DFT results

Formula; Case; Theory; Remark; Energy change from isolated reactants to adsorbed products, surface annealed [eV]
bare TiN(100); "reaction Mo(cht)(CO)3 → C10H7MoO3* + H* (by C-H scission, with the H going to the surface's N; Mo(cht)(CO)3 = tricarbonyl(cycloheptatriene)molybdenum), 1.16 nm² cell"; rev-vdW-DF2//r2SCAN+rVV10; not checked against measurements; -0.32